DFT results

* tetragonal Si6C (I-4m2, No. 119), Ge_Si (site 4 of 7), 4.17% Ge: r2SCAN density of states within about 0.4 eV of the Fermi level 0.038 states/eV per atom